- Si4C2SnGe in I-4, #82: DFT-PBE (remark: doubtful: it includes the strain energy of another functional's geometry) mixing energy relative to Si2CGe and Si2CSn in the I-42d structure 24.53 meV atom⁻¹